DFT results

* NaC2O2 [P21/c], N substituting for O (4-fold site), 12.5% N: HSE06 lattice parameter a 3.539 Å, lattice parameter b 7.020 Å, c-axis lattice parameter 10.41 Å, average distance from the dopant site to its nearest neighbor 1.240 Å, relative change in volume per atom 2.699 %
* In₄MnMgSe₈ [R3m, rhombohedral], P substituting for Se (P(Se)) (next to 4 In), 1 in 16: r²SCAN (remark: not the ground state) lattice parameter a 7.993 Å, c-axis lattice parameter 19.41 Å, average nearest-neighbor distance at the 4-coordinate dopant site 2.584 Å, relative change in volume per atom -1.137 %